We ran RPBE at r2SCAN's lattice on Mg on Ga's site next to interstitial Li in zinc-blende GaAs (F-43m) (charge 0, C2v symmetry) and found that its mean bond length d_Li–As from the defect Li to its 4 nearest As atoms (64-atom host supercell, 1×1×1 k-mesh) is 2.503 Å and its mean bond length d_Mg–As from the defect Mg to its 4 nearest As atoms (64-atom host supercell, 1×1×1 k-mesh) is 2.532 Å.